DFT results

Calculations on a (110)-oriented surface of Sn4Au (Ccce, no. 68) (8.5 Å thick film) with DFT-LDA yield a mean NN distance of 2.758 Å, a z_max − z_min of the slab's atomic positions of 7.341 Å and a closest atom–atom distance of 2.715 Å.
With rev-vdW-DF2, we obtain for a freestanding sheet of CdI2-type FeI2 (3-layer slab) (remark: not the ground state) a mean NN distance of 2.803 Å, an out-of-plane distance between the outermost atoms of 16.69 Å and an avg. interlayer spacing of 6.724 Å.